Relaxed structures from a DFT study of MoO2Cl2 adsorbed on hydroxylated tetragonal SrTiO3(001), SrO-ended, with 3.3 OH that bridge two Sr and 3.3 lattice OH per nm²

They can include metastable forms and reference structures, such as a clean host or a free molecule. Learned potentials proposed many of the starting structures, and made any amorphous part.

A slab (Cl2H16MoO66Sr24Ti16), relaxed in r2SCAN+rVV10 with the first 52 atoms held:
125
Lattice="11.0046 0 0 0 11.0046 0 0 0 34" pbc="T T F"
H 7.202 3.811 5.001
H 1.052 4.454 5.002
H 1.699 9.312 5
H 6.559 9.95 5.001
O 7.132 3.881 5.954
O 1.125 4.382 5.954
O 1.627 9.383 5.953
O 6.628 9.88 5.954
H 8.071 2.937 6.75
H 2.567 8.441 6.75
H 5.689 10.823 6.749
H 0.185 5.322 6.752
O 5.189 0.32 7.47
O 8.568 2.433 7.471
O 10.689 5.822 7.472
O 3.065 7.939 7.47
Sr 2.659 0.046 7.571
O 10.838 0.168 7.592
O 2.918 2.586 7.591
Sr 0.096 2.71 7.569
Sr 5.461 2.849 7.569
Sr 2.797 5.41 7.571
Sr 8.16 5.549 7.572
O 5.336 5.67 7.591
O 8.421 8.091 7.593
Sr 5.598 8.211 7.57
Sr 10.963 8.352 7.569
Sr 8.299 10.91 7.571
O 6.912 4.096 9.231
O 1.341 4.164 9.23
O 1.41 9.598 9.231
O 6.843 9.667 9.232
Ti 10.989 0.018 9.427
O 6.875 1.38 9.446
Ti 2.769 2.735 9.428
O 9.629 4.127 9.438
Ti 5.487 5.519 9.428
O 1.373 6.882 9.445
Ti 8.273 8.237 9.431
O 4.128 9.629 9.438
Ti 5.491 0.014 9.511
O 1.373 1.379 9.488
Ti 8.268 2.739 9.513
O 4.128 4.127 9.488
Ti 10.993 5.516 9.513
O 6.875 6.882 9.488
Ti 2.765 8.243 9.513
O 9.63 9.63 9.49
O 4.135 1.363 9.721
O 9.615 1.387 9.721
O 4.112 6.889 9.72
O 9.636 6.866 9.723
Sr 2.755 0.051 11.44
Sr 5.486 2.802 11.433
O 2.558 2.896 11.415
O 8.129 2.864 11.413
O 5.659 5.341 11.406
O 0.163 5.383 11.421
Sr 2.777 5.459 11.43
Sr 8.209 5.523 11.436
Sr 5.56 8.229 11.437
Sr 10.957 8.243 11.431
O 2.577 8.418 11.448
O 8.137 8.455 11.434
O 5.632 10.847 11.422
Sr 0.03 2.767 11.453
O 0.16 10.802 11.506
Sr 8.249 10.977 11.456
O 4.164 1.401 13.133
O 9.677 6.922 13.147
O 9.698 1.373 13.189
O 4.132 6.926 13.172
Ti 0.002 0.01 13.336
O 4.098 4.17 13.289
O 9.581 4.171 13.306
O 6.888 6.84 13.276
Ti 5.475 0.014 13.363
O 1.414 1.316 13.431
O 6.932 1.332 13.364
Ti 8.257 2.726 13.376
Ti 2.756 2.755 13.421
Ti 5.472 5.522 13.387
Ti 10.956 5.479 13.371
Ti 8.236 8.22 13.449
Ti 2.715 8.256 13.367
O 4.089 9.675 13.433
O 1.399 6.85 13.463
O 6.886 4.04 13.594
O 1.291 4.129 13.619
O 6.808 9.632 13.619
O 9.619 9.688 13.577
O 1.363 9.57 13.711
O 2.968 2.717 15.219
O 5.381 5.624 15.243
O 8.265 7.952 15.242
Sr 2.738 0.108 15.335
O 8.602 2.483 15.318
Sr 5.436 2.89 15.338
Sr 2.838 5.44 15.262
Sr 8.084 5.474 15.335
Sr 5.584 8.153 15.297
Sr 10.825 8.214 15.317
O 5.273 0.384 15.362
O 10.594 5.703 15.372
O 3.06 7.983 15.426
Sr 8.148 10.902 15.398
O 0.063 0.228 15.578
Sr 0.197 2.798 15.575
H 8.083 2.914 16.093
H 0.183 5.381 16.146
H 2.5 8.47 16.069
H 5.63 10.81 16.137
O 7.153 3.759 16.916
O 1.234 4.7 16.916
O 6.39 9.81 16.888
O 1.435 9.464 16.95
O 9.611 9.646 17.151
Mo 10.788 10.902 17.42
O 9.847 1.305 17.714
Cl 1.87 1.438 17.791
H 7.311 3.602 17.849
H 1.725 9.219 17.837
H 6.53 9.859 17.836
H 1.226 4.534 17.861
Cl 0.298 10.197 19.616

A slab (Cl2H16MoO66Sr24Ti16), relaxed in r2SCAN+rVV10 with the first 52 atoms held:
125
Lattice="11.0046 0 0 0 11.0046 0 0 0 34" pbc="T T F"
H 7.202 3.811 5.001
H 1.052 4.454 5.002
H 1.699 9.312 5
H 6.559 9.95 5.001
O 7.132 3.881 5.954
O 1.125 4.382 5.954
O 1.627 9.383 5.953
O 6.628 9.88 5.954
H 8.071 2.937 6.75
H 2.567 8.441 6.75
H 5.689 10.823 6.749
H 0.185 5.322 6.752
O 5.189 0.32 7.47
O 8.568 2.433 7.471
O 10.689 5.822 7.472
O 3.065 7.939 7.47
Sr 2.659 0.046 7.571
O 10.838 0.168 7.592
O 2.918 2.586 7.591
Sr 0.096 2.71 7.569
Sr 5.461 2.849 7.569
Sr 2.797 5.41 7.571
Sr 8.16 5.549 7.572
O 5.336 5.67 7.591
O 8.421 8.091 7.593
Sr 5.598 8.211 7.57
Sr 10.963 8.352 7.569
Sr 8.299 10.91 7.571
O 6.912 4.096 9.231
O 1.341 4.164 9.23
O 1.41 9.598 9.231
O 6.843 9.667 9.232
Ti 10.989 0.018 9.427
O 6.875 1.38 9.446
Ti 2.769 2.735 9.428
O 9.629 4.127 9.438
Ti 5.487 5.519 9.428
O 1.373 6.882 9.445
Ti 8.273 8.237 9.431
O 4.128 9.629 9.438
Ti 5.491 0.014 9.511
O 1.373 1.379 9.488
Ti 8.268 2.739 9.513
O 4.128 4.127 9.488
Ti 10.993 5.516 9.513
O 6.875 6.882 9.488
Ti 2.765 8.243 9.513
O 9.63 9.63 9.49
O 4.135 1.363 9.721
O 9.615 1.387 9.721
O 4.112 6.889 9.72
O 9.636 6.866 9.723
Sr 2.766 0.056 11.44
Sr 0.039 2.766 11.437
Sr 5.482 2.804 11.44
O 2.571 2.894 11.428
O 8.12 2.89 11.401
O 0.174 5.382 11.425
O 5.654 5.359 11.419
Sr 2.784 5.46 11.445
Sr 8.202 5.524 11.442
Sr 5.545 8.219 11.442
Sr 10.954 8.24 11.44
O 8.103 8.43 11.425
O 5.619 10.831 11.427
Sr 8.235 10.965 11.436
O 2.586 8.428 11.468
O 0.216 10.806 11.464
O 9.656 1.34 13.093
O 4.131 1.363 13.16
O 4.101 6.904 13.207
O 9.638 6.866 13.161
Ti 10.978 0.023 13.292
O 6.881 1.384 13.31
O 4.133 4.143 13.304
O 9.629 4.118 13.309
O 6.863 6.882 13.319
Ti 5.533 0.033 13.369
Ti 8.277 2.733 13.366
Ti 2.764 2.758 13.434
Ti 5.476 5.53 13.404
Ti 10.975 5.468 13.374
Ti 8.255 8.242 13.429
Ti 2.72 8.288 13.382
O 9.665 9.61 13.409
O 1.382 1.352 13.457
O 1.362 6.888 13.478
O 4.128 9.639 13.488
O 6.934 4.084 13.6
O 1.336 4.156 13.636
O 6.86 9.681 13.635
O 1.397 9.618 13.759
O 2.994 2.706 15.246
O 8.33 8.043 15.247
Sr 2.844 0.174 15.292
O 8.587 2.413 15.29
Sr 5.491 2.912 15.332
Sr 2.843 5.429 15.293
Sr 8.106 5.533 15.332
O 5.384 5.62 15.26
Sr 5.571 8.163 15.282
Sr 10.858 8.157 15.293
O 10.745 0.182 15.382
O 5.325 0.409 15.382
O 10.611 5.686 15.378
O 3.031 7.966 15.481
Sr 0.214 2.719 15.603
Sr 8.246 10.818 15.567
H 0.393 10.541 15.691
H 8.114 2.903 16.057
H 0.199 5.33 16.144
H 5.663 10.816 16.148
H 2.543 8.474 16.153
O 7.231 3.795 16.893
O 1.223 4.63 16.932
O 1.39 9.648 16.875
O 6.363 9.777 16.924
O 1.556 1.26 17.345
H 7.407 3.632 17.822
H 1.148 4.583 17.887
Cl 9.686 9.313 17.88
H 6.459 9.82 17.877
Mo 0.658 10.898 17.984
Cl 9.771 1.467 18.194
O 1.223 10.621 19.54

A slab (Cl2H16MoO66Sr24Ti16), relaxed in r2SCAN+rVV10 with the first 52 atoms held:
125
Lattice="11.0046 0 0 0 11.0046 0 0 0 34" pbc="T T F"
H 7.202 3.811 5.001
H 1.052 4.454 5.002
H 1.699 9.312 5
H 6.559 9.95 5.001
O 7.132 3.881 5.954
O 1.125 4.382 5.954
O 1.627 9.383 5.953
O 6.628 9.88 5.954
H 8.071 2.937 6.75
H 2.567 8.441 6.75
H 5.689 10.823 6.749
H 0.185 5.322 6.752
O 5.189 0.32 7.47
O 8.568 2.433 7.471
O 10.689 5.822 7.472
O 3.065 7.939 7.47
Sr 2.659 0.046 7.571
O 10.838 0.168 7.592
O 2.918 2.586 7.591
Sr 0.096 2.71 7.569
Sr 5.461 2.849 7.569
Sr 2.797 5.41 7.571
Sr 8.16 5.549 7.572
O 5.336 5.67 7.591
O 8.421 8.091 7.593
Sr 5.598 8.211 7.57
Sr 10.963 8.352 7.569
Sr 8.299 10.91 7.571
O 6.912 4.096 9.231
O 1.341 4.164 9.23
O 1.41 9.598 9.231
O 6.843 9.667 9.232
Ti 10.989 0.018 9.427
O 6.875 1.38 9.446
Ti 2.769 2.735 9.428
O 9.629 4.127 9.438
Ti 5.487 5.519 9.428
O 1.373 6.882 9.445
Ti 8.273 8.237 9.431
O 4.128 9.629 9.438
Ti 5.491 0.014 9.511
O 1.373 1.379 9.488
Ti 8.268 2.739 9.513
O 4.128 4.127 9.488
Ti 10.993 5.516 9.513
O 6.875 6.882 9.488
Ti 2.765 8.243 9.513
O 9.63 9.63 9.49
O 4.135 1.363 9.721
O 9.615 1.387 9.721
O 4.112 6.889 9.72
O 9.636 6.866 9.723
Sr 2.746 0.051 11.433
Sr 5.475 2.799 11.432
O 2.555 2.877 11.432
O 8.143 2.887 11.404
O 0.162 5.367 11.425
Sr 2.779 5.444 11.433
O 5.658 5.366 11.403
Sr 8.204 5.523 11.437
Sr 5.552 8.22 11.427
Sr 10.955 8.259 11.44
O 2.59 8.432 11.449
O 8.118 8.445 11.425
O 5.621 10.83 11.419
Sr 0.033 2.736 11.458
O 0.181 10.853 11.519
Sr 8.258 10.97 11.457
O 4.097 1.341 13.144
O 9.642 1.35 13.215
O 4.095 6.9 13.17
O 9.634 6.872 13.152
O 6.847 1.412 13.281
O 4.134 4.148 13.268
O 6.848 6.904 13.307
Ti 5.521 0.023 13.36
Ti 8.256 2.73 13.357
O 9.635 4.117 13.354
Ti 5.484 5.514 13.394
Ti 10.98 5.477 13.367
O 1.359 6.902 13.438
Ti 2.748 8.249 13.354
Ti 8.244 8.239 13.429
Ti 11 10.999 13.39
O 1.347 1.38 13.543
Ti 2.779 2.763 13.453
O 4.142 9.624 13.472
O 9.662 9.627 13.453
O 6.926 4.123 13.559
O 1.343 4.168 13.641
O 6.868 9.701 13.623
O 1.417 9.627 13.704
Sr 2.81 0.145 15.229
O 3.086 2.74 15.241
O 5.367 5.622 15.242
O 8.319 8.037 15.238
Sr 10.893 8.229 15.237
O 8.432 2.471 15.284
Sr 5.548 2.906 15.323
Sr 2.829 5.386 15.317
Sr 8.132 5.549 15.311
Sr 5.582 8.162 15.278
O 5.309 0.406 15.361
Sr 0.027 2.694 15.447
O 10.646 5.734 15.368
O 3.044 7.93 15.45
Sr 8.263 10.85 15.535
O 10.824 0.029 15.578
H 8.029 2.981 16.09
H 0.207 5.296 16.106
H 2.576 8.416 16.149
H 5.665 10.818 16.121
O 7.224 3.891 16.929
O 1.164 4.485 16.915
O 6.376 9.788 16.901
O 1.45 1.339 17.049
O 1.496 9.499 17.001
Mo 0.37 10.743 17.544
H 1.817 1.832 17.79
H 7.437 3.68 17.841
Cl 9.425 1.374 17.95
H 0.979 4.578 17.852
Cl 9.643 9.092 17.867
H 6.484 9.861 17.851
O 0.819 0.01 19.155

A slab (Cl2H16MoO66Sr24Ti16), relaxed in r2SCAN+rVV10 with the first 52 atoms held:
125
Lattice="11.0046 0 0 0 11.0046 0 0 0 34" pbc="T T F"
H 7.202 3.811 5.001
H 1.052 4.454 5.002
H 1.699 9.312 5
H 6.559 9.95 5.001
O 7.132 3.881 5.954
O 1.125 4.382 5.954
O 1.627 9.383 5.953
O 6.628 9.88 5.954
H 8.071 2.937 6.75
H 2.567 8.441 6.75
H 5.689 10.823 6.749
H 0.185 5.322 6.752
O 5.189 0.32 7.47
O 8.568 2.433 7.471
O 10.689 5.822 7.472
O 3.065 7.939 7.47
Sr 2.659 0.046 7.571
O 10.838 0.168 7.592
O 2.918 2.586 7.591
Sr 0.096 2.71 7.569
Sr 5.461 2.849 7.569
Sr 2.797 5.41 7.571
Sr 8.16 5.549 7.572
O 5.336 5.67 7.591
O 8.421 8.091 7.593
Sr 5.598 8.211 7.57
Sr 10.963 8.352 7.569
Sr 8.299 10.91 7.571
O 6.912 4.096 9.231
O 1.341 4.164 9.23
O 1.41 9.598 9.231
O 6.843 9.667 9.232
Ti 10.989 0.018 9.427
O 6.875 1.38 9.446
Ti 2.769 2.735 9.428
O 9.629 4.127 9.438
Ti 5.487 5.519 9.428
O 1.373 6.882 9.445
Ti 8.273 8.237 9.431
O 4.128 9.629 9.438
Ti 5.491 0.014 9.511
O 1.373 1.379 9.488
Ti 8.268 2.739 9.513
O 4.128 4.127 9.488
Ti 10.993 5.516 9.513
O 6.875 6.882 9.488
Ti 2.765 8.243 9.513
O 9.63 9.63 9.49
O 4.135 1.363 9.721
O 9.615 1.387 9.721
O 4.112 6.889 9.72
O 9.636 6.866 9.723
Sr 2.695 0.023 11.428
Sr 8.304 -0.001 11.437
Sr 0.045 2.728 11.433
Sr 5.485 2.804 11.427
O 2.59 2.922 11.4
O 8.102 2.884 11.422
O 0.103 5.386 11.416
O 5.692 5.372 11.42
Sr 2.776 5.454 11.431
Sr 5.51 8.202 11.435
O 2.618 8.421 11.416
O 0.117 10.809 11.435
O 5.677 10.832 11.441
Sr 8.225 5.499 11.462
Sr 10.999 8.285 11.459
O 8.099 8.439 11.526
O 4.126 1.345 13.124
O 9.598 1.352 13.139
O 4.102 6.873 13.129
O 1.377 1.398 13.278
O 4.144 4.101 13.299
O 1.343 6.905 13.328
O 9.572 6.893 13.264
Ti 0.018 0.026 13.444
Ti 5.527 0.005 13.354
O 6.859 1.395 13.431
Ti 2.792 2.716 13.382
Ti 8.291 2.745 13.374
O 9.646 4.112 13.36
Ti 0.019 5.51 13.366
Ti 5.493 5.492 13.431
O 6.853 6.924 13.45
Ti 2.781 8.239 13.355
Ti 8.245 8.251 13.383
O 4.15 9.598 13.423
O 9.631 9.595 13.55
O 6.934 4.11 13.615
O 1.358 4.189 13.568
O 1.425 9.613 13.621
O 6.869 9.687 13.722
O 10.985 0.303 15.248
O 2.879 2.627 15.232
O 5.265 5.58 15.232
Sr 2.633 0.092 15.309
Sr 0.146 2.772 15.311
Sr 5.436 2.852 15.293
Sr 2.789 5.361 15.324
O 10.778 5.755 15.318
Sr 5.52 8.142 15.314
O 5.128 0.332 15.366
O 8.63 2.487 15.366
Sr 8.179 5.493 15.412
O 2.978 7.878 15.354
Sr 0.053 8.31 15.352
Sr 8.451 10.961 15.357
O 8.175 8.095 15.631
H 8.071 2.907 16.124
H 0.235 5.293 16.117
H 2.583 8.46 16.107
H 5.611 10.948 16.121
O 7.092 3.708 16.862
O 1.114 4.428 16.942
O 1.799 9.419 16.913
O 9.687 9.47 17.095
O 9.289 6.557 17.593
Cl 6.651 10.159 17.584
Mo 8.399 8.027 17.662
H 7.149 3.834 17.811
H 10.138 9.874 17.844
H 0.934 4.579 17.872
Cl 6.29 6.9 17.93
H 1.91 9.274 17.854
O 8.645 8.574 19.252

A slab (Cl2H16MoO66Sr24Ti16), relaxed in r2SCAN+rVV10 with the first 52 atoms held:
125
Lattice="11.0046 0 0 0 11.0046 0 0 0 34" pbc="T T F"
H 7.202 3.811 5.001
H 1.052 4.454 5.002
H 1.699 9.312 5
H 6.559 9.95 5.001
O 7.132 3.881 5.954
O 1.125 4.382 5.954
O 1.627 9.383 5.953
O 6.628 9.88 5.954
H 8.071 2.937 6.75
H 2.567 8.441 6.75
H 5.689 10.823 6.749
H 0.185 5.322 6.752
O 5.189 0.32 7.47
O 8.568 2.433 7.471
O 10.689 5.822 7.472
O 3.065 7.939 7.47
Sr 2.659 0.046 7.571
O 10.838 0.168 7.592
O 2.918 2.586 7.591
Sr 0.096 2.71 7.569
Sr 5.461 2.849 7.569
Sr 2.797 5.41 7.571
Sr 8.16 5.549 7.572
O 5.336 5.67 7.591
O 8.421 8.091 7.593
Sr 5.598 8.211 7.57
Sr 10.963 8.352 7.569
Sr 8.299 10.91 7.571
O 6.912 4.096 9.231
O 1.341 4.164 9.23
O 1.41 9.598 9.231
O 6.843 9.667 9.232
Ti 10.989 0.018 9.427
O 6.875 1.38 9.446
Ti 2.769 2.735 9.428
O 9.629 4.127 9.438
Ti 5.487 5.519 9.428
O 1.373 6.882 9.445
Ti 8.273 8.237 9.431
O 4.128 9.629 9.438
Ti 5.491 0.014 9.511
O 1.373 1.379 9.488
Ti 8.268 2.739 9.513
O 4.128 4.127 9.488
Ti 10.993 5.516 9.513
O 6.875 6.882 9.488
Ti 2.765 8.243 9.513
O 9.63 9.63 9.49
O 4.135 1.363 9.721
O 9.615 1.387 9.721
O 4.112 6.889 9.72
O 9.636 6.866 9.723
Sr 2.696 0.022 11.433
Sr 8.305 0.013 11.437
Sr 0.046 2.732 11.434
Sr 5.484 2.803 11.43
O 2.579 2.917 11.402
O 8.093 2.885 11.415
O 0.119 5.396 11.414
O 5.702 5.383 11.435
Sr 2.77 5.458 11.436
Sr 5.49 8.205 11.437
O 2.627 8.407 11.421
O 0.129 10.816 11.425
O 5.679 10.823 11.443
Sr 8.226 5.495 11.459
Sr 0.016 8.286 11.456
O 8.057 8.432 11.513
O 4.141 1.361 13.118
O 9.625 1.386 13.132
O 4.129 6.885 13.138
O 9.592 6.926 13.225
O 1.385 1.38 13.307
O 4.124 4.114 13.284
O 9.62 4.137 13.321
Ti 8.253 8.266 13.339
Ti 0.006 0.024 13.436
O 6.894 1.368 13.409
Ti 2.792 2.712 13.381
Ti 8.279 2.74 13.367
Ti 5.483 5.492 13.438
Ti 10.997 5.498 13.369
O 1.363 6.889 13.372
Ti 2.78 8.235 13.374
O 4.135 9.621 13.432
Ti 5.522 10.991 13.365
O 6.894 6.898 13.533
O 9.602 9.63 13.468
O 6.912 4.091 13.624
O 1.327 4.172 13.576
O 1.422 9.602 13.608
O 6.848 9.651 13.755
O 10.927 0.234 15.245
O 2.878 2.63 15.233
Sr 2.656 0.084 15.301
O 5.168 0.394 15.346
Sr 0.143 2.732 15.323
Sr 5.414 2.873 15.306
Sr 2.752 5.362 15.309
O 5.229 5.53 15.25
O 10.702 5.74 15.313
O 8.629 2.514 15.355
Sr 8.136 5.48 15.424
O 3.005 7.88 15.368
Sr 5.545 8.048 15.401
Sr 0.08 8.326 15.354
Sr 8.395 10.99 15.373
O 8.415 8.25 15.615
H 8.052 2.911 16.117
H 0.187 5.295 16.102
H 2.597 8.455 16.127
H 5.537 10.908 16.113
O 7.093 3.674 16.911
O 1.078 4.424 16.921
O 1.792 9.428 16.861
O 7.082 6.917 17.2
Mo 8.632 8.289 17.513
O 9.223 9.921 17.533
O 10.056 7.329 17.572
Cl 6.231 9.88 17.579
H 1.688 9.341 17.81
H 7.213 3.619 17.86
H 0.932 4.606 17.852
H 6.709 6.59 18.025
Cl 8.007 7.992 19.756
